First-principles data

| Crystal | Space group | System | Theory | Remark | Result |
|---|---|---|---|---|---|
| SSeSn | R3m | at the lattice parameters of WSSe | rVV10 | doubtful: a control may not isolate what it is meant to, or may not be quite as described | mean distance to the nearest neighbour 2.595 Å; mean distance from the Sn site to its 6 nearest neighbours 2.844 Å |
| Be8CoIrAl2 | P-4m2 | +1% uniaxial strain along [100], other dimensions held | DFT (r2SCAN) | - | mean distance to the nearest neighbour 2.237 Å; shortest distance from Al to its first shell of neighbours 2.461 Å; longest distance from Al to its first shell of neighbours 2.654 Å |
| iron carbide (Fe3C) | P6_322 | -2.25% biaxial strain parallel to (0001), zero out-of-plane strain | DFT-PBEsol | - | mean distance to the nearest neighbour 1.865 Å; shortest distance from Fe to its first shell of neighbours 1.865 Å; longest distance from Fe to its first shell of neighbours 1.865 Å |
| Ta4Nb3 | P6/mmm | on the lattice of Ta4V3 | DFT (r2SCAN) | - | mean distance to the nearest neighbour 2.584 Å; mean distance from the Nb site to its 4 nearest neighbours 2.484 Å |
| intermetallic Ni3Pb | Pm-3m | at the lattice parameters of Pd3Pb | DFT (r2SCAN) | - | mean distance to the nearest neighbour 2.883 Å; mean distance from the Ni site to its 12 nearest neighbours 2.883 Å |
| MoS2Se2Ta | P-6m2 | +1.6% biaxial strain parallel to (0001), zero out-of-plane strain | r2SCAN+D3(BJ) | - | mean distance to the nearest neighbour 2.508 Å; shortest distance from Ta to its first shell of neighbours 2.478 Å; longest distance from Ta to its first shell of neighbours 2.478 Å |
| C4H10N2S4 | P2_1/c | [010], [001] shear strain component = +1.5% | r2SCAN+D3(BJ) | - | mean distance to the nearest neighbour 1.218 Å; shortest distance from C to its first shell of neighbours 1.086 Å; longest distance from C to its first shell of neighbours 1.459 Å |
| yttrium scandium indium nitride (YSc3In2N6) | Amm2 | -3.6% biaxial strain parallel to (001), zero out-of-plane strain | DFT (r2SCAN) | - | mean distance to the nearest neighbour 2.224 Å; shortest distance from In to its first shell of neighbours 2.239 Å; longest distance from In to its first shell of neighbours 2.453 Å |
| GeSn11 | P31m | +1.5% shear strain between [0001] and [1-100] | DFT (r2SCAN) | - | mean distance to the nearest neighbour 2.762 Å; shortest distance from Ge to its first shell of neighbours 2.670 Å; longest distance from Ge to its first shell of neighbours 2.680 Å |
| CaZn | Cmcm | +3.6% shear strain between [100] and [010] | DFT (r2SCAN) | - | mean distance to the nearest neighbour 2.838 Å; shortest distance from Ca to its first shell of neighbours 3.076 Å; longest distance from Ca to its first shell of neighbours 3.294 Å |
| GeMg2O6Si | P1 | under uniaxial strain of +1.5% in the [001] direction, other dimensions fixed | DFT (r2SCAN) | - | mean distance to the nearest neighbour 1.772 Å; shortest distance from Mg to its first shell of neighbours 1.826 Å; longest distance from Mg to its first shell of neighbours 2.334 Å |
| Ta2VO6 | P42/mnm | +2% biaxial strain in the (100) plane, other dimensions held | DFT (r2SCAN) | not the ground state | mean distance to the nearest neighbour 2.017 Å; shortest distance from O to its first shell of neighbours 1.993 Å; longest distance from O to its first shell of neighbours 2.162 Å |